Simulation summary

According to r2SCAN+rVV10, the reaction Mo(CO)6 → Mo(CO)5* + CO* at a full inhibitor layer of bis(dimethylamino)dimethylsilane (bound by SiMe2(NMe2)2 → SiC4H12N* + C2H6N*; 1.1 per nm²), less one molecule per cell, on clean TiN(100) (1.78 nm² cell) (remark: not checked against measurements; from a constrained structure, not a true saddle; its electronic state is in doubt) has a transition-state energy (relative to the separated reactants) of -1.57 eV, an activation barrier (from the adsorbed state) of 0.24 eV and a shift of the transition-state energy by the inhibitor (inhibited less uninhibited surface, each at its best site) of -0.48 eV. At the r2SCAN+rVV10 level, the reaction Ru(tmm)(CO)3 → C7H5O3Ru* + H* (by C-H scission; Ru(tmm)(CO)3 = tricarbonyl(trimethylenemethane)ruthenium) at a full inhibitor layer of octylphosphonic acid (bound by OctPO3H2 → PC8H18O3* + ½ H2; 5.7 per nm²), less one molecule per cell, on bare Ru(0001) (1.57 nm² cell) (remark: not checked against measurements; from a constrained structure, not a true saddle; the reference layer relaxed to a lower form) shows a transition-state energy (relative to the separated reactants) of 2.89 eV, an activation barrier (from the adsorbed state) of 3.47 eV and a shift of the transition-state energy by the inhibitor (inhibited less uninhibited surface, each at its best site) of 6.52 eV. According to ωB97M-V//r2SCAN+rVV10, the reaction O-H* + HfCl4 → O-HfCl3* + HCl at a full inhibitor layer of octylphosphonic acid (bound by OctPO3H2 + OH* → PC8H18O3* + H2O; 4.1 per nm²), less one molecule per cell, on amorphous SiO2 with 4.1 OH/nm² (1.45 nm² cell) (remark: not checked against measurements; one patch of a glass that a learned potential made; the reference layer relaxed to a lower form; the slab has a lower form; the top may be a constrained point on the way into the layer) has a transition-state energy (relative to the separated reactants) of -0.34 eV and a shift of the transition-state energy by the inhibitor (inhibited less uninhibited surface, each at its best site) of 0.37 eV. According to optB88-vdW//r2SCAN+rVV10, the reaction Ru(acac)2(CO)2 → Ru(acac)(CO)2* + acac* (Ru(acac)2(CO)2 = bis(acetylacetonato)dicarbonylruthenium) on bare Cu(111) (1.48 nm² cell) (remark: r2SCAN+rVV10 missed its lab check on barriers; a higher saddle may lie on the way) has a transition-state energy (relative to the separated reactants) of -1.13 eV. At the optB88-vdW//r2SCAN+rVV10 level, the reaction MoCl5 → MoCl4* + Cl* at a full inhibitor layer of FC6H4NH2 (bound by FC6H4NH2 → C6H5NF* + ½ H2; 2.6 per nm²) on bare Mo(110) surface (1.54 nm² cell) (remark: not checked against measurements; from a constrained structure, not a true saddle; the inhibitors move aside, over an unknown barrier) shows a transition-state energy (relative to the separated reactants) of -2.25 eV. According to HSE06-D3(BJ)//r2SCAN+rVV10, the reaction [C4H7O2]* + Hf(NMe2)4 → NMe2* + [C4H7O2]Hf(NMe2)3* (Hf(NMe2)4 = tetrakis(dimethylamido)hafnium) at a full inhibitor layer of butanoic acid (bound by nPrCOOH + OH* → C4H7O2* + H2O; 5.0 per nm²), less one molecule per cell, on amorphous HfO2 with 6.7 OH/nm² (1.19 nm² cell) (remark: not checked against measurements; a higher saddle may lie on the way; from a constrained structure, not a true saddle; one patch of a glass that a learned potential made) has a transition-state energy (relative to the separated reactants) of 2.43 eV and an activation barrier (from the adsorbed state) of 3.33 eV. According to r2SCAN+rVV10, the reaction MoF6 → MoF6* (between the inhibitors) at a full inhibitor layer of ethanol (bound by EtOH → C2H5O* + ½ H2; 6.7 per nm²) on bare W(110) surface (1.48 nm² cell) (remark: not checked against measurements; the top may be a constrained point on the way into the layer) has a transition-state energy (relative to the separated reactants) of -1.25 eV. At the r2SCAN+rVV10 level, the reaction [C5H14NSi]* + Hf(NMe2)4 → NMe2* + [C5H14NSi]Hf(NMe2)3* (Hf(NMe2)4 = tetrakis(dimethylamido)hafnium) at a full inhibitor layer of (dimethylamino)trimethylsilane (bound by SiMe3(NMe2) → SiC5H14N* + ½ H2; 1.9 per nm²) on bare Ir(111) surface (1.59 nm² cell) (remark: not checked against measurements) shows a transition-state energy (relative to the separated reactants) of 1.18 eV, an activation barrier (from the adsorbed state) of 2.07 eV and a reaction energy (from the separated reactants to the adsorbed products) of 0.62 eV. According to optB88-vdW//r2SCAN+rVV10, the reaction O-[C6H11]* + Ru(EtCp)2 → O-Ru(EtCp)* + [C6H11]EtCp (Ru(EtCp)2 = bis(ethylcyclopentadienyl)ruthenium) at a full inhibitor layer of 3-hexyne (bound by hexyne + H* → C6H11*; 2.8 per nm²) on wurtzite CoO(0001) with 5.7 bridging OH per nm² (a model of native cobalt oxide) (1.40 nm² cell) (remark: not checked against measurements; from a constrained structure, not a true saddle; this method nearly closes the oxide's gap) has a transition-state energy (relative to the separated reactants) of 5.55 eV and an activation barrier (from the adsorbed state) of 6.42 eV. At the r2SCAN+rVV10 level, the reaction C2H3O2* + H2 → AcOH + H* at a full inhibitor layer of acetic acid (bound by AcOH → C2H3O2* + ½ H2; 7.2 per nm²) on bare Pt(111) surface (1.67 nm² cell) (remark: this method missed its lab check on layers' densities and losses) shows a transition-state energy (relative to the separated reactants) of 0.16 eV, a largest barrier from a minimum on the path itself of 0.41 eV, a reaction energy (from the separated reactants to the adsorbed products) of -0.57 eV, a reaction energy (from the separated reactants to the separated products) of 0.07 eV and a desorption energy of the gaseous product of 0.64 eV. According to optB88-vdW//r2SCAN+rVV10, the reaction Hf(NMe2)4 → C8H23HfN4* + H* (by C-H scission; Hf(NMe2)4 = tetrakis(dimethylamido)hafnium) at a full inhibitor layer of (dimethylamino)trimethylsilane (bound by SiMe3(NMe2) → SiC5H14N* + H*; 2.7 per nm²), less one molecule per cell, on bare CoSi2(111), ending in a Si-Co-Si trilayer (1.10 nm² cell) (remark: not checked against measurements) has a transition-state energy (relative to the separated reactants) of 0.24 eV, an activation barrier (from the adsorbed state) of 1.76 eV, a shift of the transition-state energy by the inhibitor (inhibited less uninhibited surface, each at its best site) of 2.02 eV and a reaction energy (from the separated reactants to the adsorbed products) of -0.52 eV. At the rev-vdW-DF2//r2SCAN+rVV10 level, the reaction Ge-H* + MoCl5 → Ge-Cl* + MoHCl4 on Ge(100)-(2×1):H with one H per dimer atom (1.28 nm² cell) (remark: r2SCAN+rVV10 missed its lab check on barriers; a lower path may exist) shows a transition-state energy (relative to the separated reactants) of -0.24 eV. At the HSE06-D3(BJ)//r2SCAN+rVV10 level, the reaction O-H* + Ru(EtCp)2 → O-Ru(EtCp)* + EtCpH (Ru(EtCp)2 = bis(ethylcyclopentadienyl)ruthenium) at a full inhibitor layer of butanethiol (bound by BuSH + OH* → C4H9S* + H2O; 4.1 per nm²), less one molecule per cell, on amorphous MoO3 with 4.1 OH/nm² (model of the native oxide on Mo) (1.46 nm² cell) (remark: not checked against measurements; a spectator ligand has slipped on or left its metal; from a constrained structure, not a true saddle; one patch of a glass that a learned potential made) shows a transition-state energy (relative to the separated reactants) of 1.34 eV, an activation barrier (from the adsorbed state) of 2.17 eV and a shift of the transition-state energy by the inhibitor (inhibited less uninhibited surface, each at its best site) of 1.49 eV. According to optB88-vdW//r2SCAN+rVV10, the reaction [C8H18O3P]* + Mo(CO)6 → [C8H18O3P]Mo(CO)5* + CO at a full inhibitor layer of octylphosphonic acid (bound by OctPO3H2 + NH2* → PC8H18O3* + NH3; 4.3 per nm²) on a-Si3N4 with 4.3 NH2/nm² and 4.3 NH/nm² (1.16 nm² cell) (remark: not checked against measurements; from a constrained structure, not a true saddle; its edge-sharing tetrahedra may be unusually reactive; one patch of a glass that a learned potential made; the slab has a lower form) has a transition-state energy (relative to the separated reactants) of 3.94 eV and an activation barrier (from the adsorbed state) of 4.57 eV. At the r2SCAN+rVV10 level, the reaction [C6H6N]* + ZnEt2 → Et* + [C6H6N]ZnEt (ZnEt2 = diethylzinc) at a full inhibitor layer of aniline (bound by aniline + OH* → C6H6N* + H2O; 4.5 per nm²) on amorphous Al2O3 with 7.2 OH per nm² (1.11 nm² cell) (remark: not checked against measurements; a higher saddle may lie on the way; one patch of a glass that a learned potential made; the slab has a lower form) shows a transition-state energy (relative to the separated reactants) of 2.03 eV and an activation barrier (from the adsorbed state) of 2.53 eV. According to RPBE//r2SCAN+rVV10, the reaction Ru(PhEt)(Et-chd) → Ru(PhEt)* + Et-chd* (with further changes of bonds; Ru(PhEt)(Et-chd) = (1-ethyl-1,4-cyclohexadiene)(ethylbenzene)ruthenium) on bare C54-TiSi2(001) (1.57 nm² cell) (remark: r2SCAN+rVV10 missed its lab check on barriers; a higher saddle may lie on the way; crowded by its periodic images; other bonds change too; the saddle may be that of another motion; the slab has a lower form) has a transition-state energy (relative to the separated reactants) of 0.14 eV. According to r2SCAN+rVV10, the reaction Si-H* + MoOCl4 → Si-(MoOCl4·H)* on Si(100)-2×1 fully covered by H–Si–Si–NH2 dimers with the same orientation along the row (1.18 nm² cell) (remark: this method missed its lab check on barriers) has a transition-state energy (relative to the separated reactants) of -0.47 eV.